{"formula": "rhombohedral Ag1 Cl6 Cu1 In1 Tl1", "sg": "R3, No. 146", "xc": "DFT-r2SCAN", "εs": 9}